gaseous [Ba(NEt2)2]2 by PBE0-D3(BJ) → shortest Ba-N bond length (center to ligand) 2.433 angstrom, r_max(Ba–N), central atom to ligand 2.713 angstrom, IAO atomic charge at the Ba centre 1.86 e, Bader charge of the central Ba atom 1.52 e, M···M distance (M = central atom) 3.977 angstrom